DFT (r2SCAN) predicts that ZnPtF6 (P-31c) has a calculated smallest valence-to-conduction band gap at the same k-point of 2.694 eV.

DFT (r2SCAN) predicts that K2GeBr6 (I4/m) has a calculated smallest valence-to-conduction band gap at the same k-point of 1.336 eV.

r²SCANh predicts that Ga3AlPAs3 (Pmm2) (-1.5% uniaxial strain along [100]) has a calculated smallest valence-to-conduction band gap at the same k-point of 1.937 eV.

hybrid DFT (HSE06) predicts that SiGe5O12 (Cm) (at 1.5 GPa) has a calculated smallest valence-to-conduction band gap at the same k-point of 5.654 eV.

LAK gives monoclinic Ga3In2P4Sb (Cm) (-2.4% strain applied along the [010] axis) a calculated smallest valence-to-conduction band gap at the same k-point of 1.354 eV.

HSE06+D3 predicts that triclinic AgInP2S5Se (P1) has a calculated smallest valence-to-conduction band gap at the same k-point of 2.569 eV and a hole effective mass (harmonic mean over directions) of 0.953 m_e.

Experimentally, unstrained Sb2Se3 (orthorhombic, Pnma) has a smallest direct gap of 1.17 eV (298 K). PBEsol+D3 predicts that orthorhombic Sb2Se3 (Pnma) (strained +3% in shear between [001] and [010]) has a calculated smallest valence-to-conduction band gap at the same k-point of 0.866 eV.

hybrid DFT (HSE06) gives orthorhombic N5Ta3 (Cmcm) ((100) in-plane biaxial strain of -0.5%) a calculated smallest valence-to-conduction band gap at the same k-point of 2.425 eV.

hybrid DFT (HSE06) gives LaAsO4 (I41/a) (on the lattice of LaSbO4) a calculated smallest valence-to-conduction band gap at the same k-point of 5.862 eV.

HSE06+D3(BJ) predicts that triclinic C12H10Cl2HgN2O4 (P-1) has a calculated smallest valence-to-conduction band gap at the same k-point of 3.421 eV.

B1WC predicts that trigonal Ag3AlGa2S6 (P31c) has a calculated smallest valence-to-conduction band gap at the same k-point of 2.313 eV.

OFR2 gives orthorhombic C3H3BrO2 (Cmc2_1) (at p = 2 GPa) a calculated smallest valence-to-conduction band gap at the same k-point of 2.981 eV.

As measured, SnO2 (P42/mnm) has a band gap of 3.7 eV (n-type). GW (G0W0 from PBE) predicts that rutile SnO2 (P42/mnm) has a calculated smallest valence-to-conduction band gap at the same k-point of 2.439 eV.

hybrid DFT (HSE06) predicts that monoclinic C13H11Br2N2Sb (Cm) has a calculated smallest valence-to-conduction band gap at the same k-point of 3.001 eV.

hybrid DFT (HSE06) gives NaZrPO5 (C2/c) (+1.2% biaxial strain in the (001) plane) a calculated smallest valence-to-conduction band gap at the same k-point of 5.905 eV and a median optical excitation energy of 11.96 eV.

hybrid DFT (HSE06) predicts that monoclinic Cd5S7Sn2 (C2/m) (at p = 2 GPa) has a calculated smallest valence-to-conduction band gap at the same k-point of 1.299 eV.

hybrid DFT (HSE06) predicts that orthorhombic Cu2SnTe3 (Imm2) (remark: doubtful) has a calculated smallest valence-to-conduction band gap at the same k-point of 0.294 eV.

hybrid DFT (HSE06) predicts that rhombohedral AsGa4In3P6 (R3m) (under biaxial strain of +3% in the (0001) plane, other dimensions fixed) has a calculated smallest valence-to-conduction band gap at the same k-point of 1.130 eV, a strain energy of 22.81 meV/atom and an average in-plane stress (σxx + σyy)/2 (tensile > 0) of 4.957 GPa.

DD-RSH-CAM gives C12H12S4 (P21/c) (at 6 GPa) a calculated smallest valence-to-conduction band gap at the same k-point of 2.377 eV.

PBE0@PBE gives monoclinic Cd3Mg2O6Zn (P2/m) (uniaxial [010] strain of -1.5%, laterally clamped) a calculated smallest valence-to-conduction band gap at the same k-point of 2.865 eV.

PBE0+SOC gives Ruddlesden-Popper Ba4S10Zr3 (I4/mmm) a calculated smallest valence-to-conduction band gap at the same k-point of 2.193 eV.

hybrid DFT (HSE06) gives trigonal Pt4S7Se3Zr (P3m1) ((0001) in-plane biaxial strain of +0.8%) a calculated smallest valence-to-conduction band gap at the same k-point of 1.121 eV.

hybrid DFT (HSE06) gives monoclinic Cd2K2SSeTe (Cm) ((001) in-plane biaxial strain of -0.75%) a calculated smallest valence-to-conduction band gap at the same k-point of 2.180 eV, a strain energy of 0.218 meV/atom and an average in-plane stress (σxx + σyy)/2 (tensile > 0) of -0.267 GPa.

DFT-LDA gives tetragonal ordered ZnS0.5Te0.5 (I-42d) a calculated smallest valence-to-conduction band gap at the same k-point of 1.238 eV.

DFT (r2SCAN) predicts that Hg3Zn4Te7 (R3m) (R3m order with 14% unlike pairs) has a calculated smallest valence-to-conduction band gap at the same k-point of 0.222 eV.

evGW0@r²SCAN predicts that TiAs2O6F2 (P-3m1) (on the lattice of TiP2O6F2) has a calculated smallest valence-to-conduction band gap at the same k-point of 5.754 eV.

rSCAN gives K3AlF6 (I4/m) a calculated smallest valence-to-conduction band gap at the same k-point of 7.399 eV.

hybrid DFT (HSE06) gives CdHg2Zn2Te5 (R3m) a calculated smallest valence-to-conduction band gap at the same k-point of 0.745 eV and a hole effective mass (harmonic mean over directions) of 0.165 m_e.

AK13 gives MgZn5S4Se2 (P3m1) (at 3 GPa) a calculated smallest valence-to-conduction band gap at the same k-point of 3.228 eV.

DD-r²SCANH gives orthorhombic Al5As3Se3 (Pmm2) a calculated smallest valence-to-conduction band gap at the same k-point of 2.369 eV.

DFT (r2SCAN) gives tetragonal LaNaO6Ti2 (P4/mmm) (+1.6% strain applied along the [110] axis) a calculated smallest valence-to-conduction band gap at the same k-point of 2.561 eV.

HSE03 gives 2H-Te2W (P6_3/mmc) a calculated smallest valence-to-conduction band gap at the same k-point of 1.218 eV.